Simulation summary

crystal & symmetry & case & functional & result \\
\hline
AgAlSSe & R3m & -1.5% biaxial strain in the (0001) plane & DFT-PBE & E_strained − E_unstrained 2.857 meV atom⁻¹; mean biaxial stress (tension positive) -1.217 GPa \\
SnK2Te3 & Cmce, No. 64 & under biaxial strain of -2.25% in the (010) plane & PBE+D3 & E_strained − E_unstrained 4.312 meV atom⁻¹; mean biaxial stress (tension positive) -0.871 GPa \\
AlB5N6 & Cm, No. 8 & under biaxial strain of -3.6% in the (100) plane & DFT (LDA) & E_strained − E_unstrained 46.89 meV atom⁻¹; mean biaxial stress (tension positive) -33.68 GPa \\
CuAl & P-6m2, No. 187 & -1% strain applied along the [1-100] axis & PET-MAD-S 1.6 (machine-learned potential) & E_strained − E_unstrained 0.597 meV atom⁻¹; tension-positive uniaxial stress -1.380 GPa \\